SevenNet-0 (machine-learned potential) run on ordered Sn0.25Ge0.25Si0.5O2 (C2, #5) finished: average volume per atom = 16.3 Å³ per atom
WC run on HfO2 (Pca21, #29) finished: calculated band-gap energy = 4.36 eV [observed: HfO2 (amorphous): band gap 5.7 eV (electron energy loss spectroscopy)]